Os–Ga2AsSb(001) interface by r2SCAN meta-GGA → interfacial energy 1.68 J/m2
TiGe2 on ZnTe(110) by r2SCAN meta-GGA → interfacial energy 1.05 J/m2
RhSn on 4H-SiC(0001) by r2SCAN meta-GGA → interfacial energy 1.38 J/m2
V3Pd on Ge(001) by r2SCAN meta-GGA → interfacial energy 0.59 J/m2
In–β-Ga2O3(010) interface by r2SCAN meta-GGA → interfacial energy 1.13 J/m2
Rh2Si–Si(001) interface, with interfacial Zn by r2SCAN meta-GGA → interfacial energy 0.33 J/m2
TaNi3 on Ga2AsP(001) by r2SCAN meta-GGA → interfacial energy 0.92 J/m2
Ta3Au–Si(110) interface by r2SCAN meta-GGA → interfacial energy 0.51 J/m2
Ti2N–InAlP2(001) interface by r2SCAN meta-GGA → interfacial energy 0.56 J/m2
Zr–ZnS(110) interface by r2SCAN meta-GGA → interfacial energy -1.47 J/m2
ErGa2 on SiGe(001) by r2SCAN meta-GGA → interfacial energy 0.41 J/m2
Ti3SiC2–ZnSe(001) interface by r2SCAN meta-GGA → interfacial energy -1.18 J/m2
HfMo2–SiGe(001) interface by r2SCAN meta-GGA → interfacial energy 0.21 J/m2
V2Ga5 on AlGaN2(0001) by r2SCAN meta-GGA → interfacial energy 1.41 J/m2
Nb3Pb on AlN(000-1) by r2SCAN meta-GGA → interfacial energy 2.14 J/m2
VSn2–SiGe(001) interface by r2SCAN meta-GGA → interfacial energy 0.83 J/m2